ωB97M-V//r2SCAN+rVV10 gives the reaction O-H* + Ni(acac)2 → O-Ni(acac)* + Hacac (first ligand exchange) on low-cristobalite SiO$_2$(101) with 4.9 single silanol groups per square nanometre (periodic surface cell, 1.63 nm²) (remark: not checked against measurements) an E$_{ads}$ before reaction (negative = bound) of -1.43 eV, an overall reaction energy, from separated reactants to separated products of -0.18 eV, an energy change from separated reactants to products still adsorbed on the surface of -0.73 eV and an E$_{des}$ (product) of 0.54 eV.
rev-vdW-DF2//r2SCAN+rVV10 gives the reaction NH3(g) → NH2* + H* (dissociative adsorption) at two neighbouring rebonded atoms at a step's foot (bare Si and bare Si) on clean 2×1-reconstructed Si(001) surface containing rebonded SB steps (periodic surface cell, 4.73 nm²) (remark: not checked against measurements; other bonds change too; the steps were kept buckled, though a level form with spins is lower in some methods) an E$_{ads}$ before reaction (negative = bound) of -1.50 eV and a ΔE$_{rxn}$ from the separated reactants to the product of -2.26 eV.
ωB97M-V//r2SCAN+rVV10 predicts that the reaction SiHCl3(g) → SiHCl2* + Cl* (dissociative adsorption) at the two atoms of one dimer (bare Si and bare Si) on otherwise H-covered Si(001)-2×1, with one Ge atom just under the site (2.36 nm² cell) (remark: not checked against measurements) has an E$_{ads}$ before reaction (negative = bound) of -0.45 eV and a ΔE$_{rxn}$ from the separated reactants to the product of -2.56 eV.
HSE06-D3(BJ)//r2SCAN+rVV10 predicts that the reaction SiMe3(NMe2) → SiMe3* + NMe2* (dissociative adsorption) on bare a-Al$_2$O$_3$ (slab area 1.11 nm² per cell) (remark: not checked against measurements; one patch of a glass that a learned potential made) has an adsorption energy E$_{ads}$ of the reactant (negative = exothermic) of -1.98 eV, a ΔE$_{rxn}$ (separated reactants → product) of -2.30 eV and a reaction energy (from the separated reactants to the product, at the best site found) of -2.81 eV.
ωB97M-V//r2SCAN+rVV10 predicts that the reaction GeH4(g) + Cl* → H* + GeH3Cl(g) (exchange with a surface group; the two bonds swap partners) at a surface Ge atom on Cl/Ge(001)-(2×1) (periodic surface cell, 2.56 nm²) (remark: not checked against measurements) has an E$_{ads}$ before reaction (negative = bound) of -0.16 eV, an overall reaction energy, from separated reactants to separated products of -0.03 eV, an energy change from separated reactants to products still adsorbed on the surface of -0.41 eV and an E$_{des}$ (product) of 0.38 eV.
rev-vdW-DF2//r2SCAN+rVV10 gives the ligand transfer O* + Hhfac → O-H* + hfac*, which hands hfac to a top Hf atom (originally bonded to 6 O) on bare monoclinic HfO2(-111) (1.31 nm² cell) (remark: not checked against measurements) an E$_{ads}$ before reaction (negative = bound) of -0.94 eV, a ΔE from the separated reactants to the product of -2.00 eV and a reaction energy (from the separated reactants to the product, in the surface's lowest form found) of -2.62 eV.
HSE06-D3(BJ)//r2SCAN+rVV10 gives the etch step (*N)3Si(NH2) + HF(g) → (*N)2SiF(NH2) + *NH (HF breaking the Si-N back bond) on amorphous Si3N4 with 4.3 NH2 and 4.3 NH per nm² (at the Si that starts bonded to N at 1.72, N at 1.75, N at 1.77 and N at 1.77 Å, whose 1.77 Å bond breaks, 1.16 nm² cell) (remark: not checked against measurements; one patch of a glass that a learned potential made; one site of one small amorphous model; the surface is metastable, as it has a lower form) an adsorption energy E$_{ads}$ before reaction (negative = exothermic) of -0.94 eV.